DFT results

compound  symmetry  system  theory  remark  result
MgHg2SeTe2  Immm  on the lattice of MgCd2SeTe2  HSE  -  computed bandgap 0.0 eV
Heusler ZrCo₂Al  -  on the lattice of ZrCo2Ga  OFR2  -  N(E) within ~0.2 eV of EF 0.355 states/eV per atom; mean carrier speed at the Fermi energy 3.833 10⁵ m/s; degree of spin polarisation around EF 97.96 %; largest on-site spin moment 0.655 μ_B
W3Pd2  I4/mmm  -  HSE  doubtful: it includes the strain energy of another functional's geometry  formation energy per atom 0.2 eV per atom
Sr3MgFe2O9  P-3m1  -4.5% biaxial strain in the (0001) plane  MACE-MPA-0 (machine-learned potential)  -  volume per atom 11 Å^3/atom
ordered Fe₂Si₁.₅Ge₁.₅  C222, orthorhombic  -1.5% uniaxial strain along [001]  r²SCAN  -  elastic strain energy 2.284 meV per atom; applied uniaxial stress (σ > 0 for tension) -3.842 GPa
Ba4ZnO5  I4  -  r²SCAN  -  volume per atom 19 Å^3/atom
YPdAs₂  P4/nmm, tetragonal  -  GGA-PBEsol  -  volume per atom 19 Å^3/atom
Al₄B₂P₅Sb  P3m1, trigonal  -  PET-OMat-S (machine-learned potential)  -  lowest q = 0 optical phonon frequency ν_opt (minus sign if imaginary) 37.81 cm-1
InBi  Fm3̄m, cubic  -  WC  -  N(E) within ~0.2 eV of EF 0.637 states/eV per atom; mean carrier speed at the Fermi energy 11.09 10⁵ m/s
Au₂CdGeS₄  I4̄2m, tetragonal  -  AM05  -  formation energy per atom -0.1 eV per atom
TiMn₂Ga  Fm3̄m, cubic  -  GGA-PBEsol  doubtful  volume per atom 13 Å^3/atom
La₂HfRh₄Si₃  P4̄m2, tetragonal  -  r²SCAN  -  N(E) within ~0.2 eV of EF 0.463 states/eV per atom